Q: What does SOGGA give for YTiInGa (F-43m) (on the lattice of YScInGa)?
A: The net magnetic moment is 0.3 μB/atom.

Task: estimate the TPSS result for CaFe2Si2 (I4/mmm) (-2% uniaxial strain along [100]).
Answer: net magnetic moment 0.6 μB/atom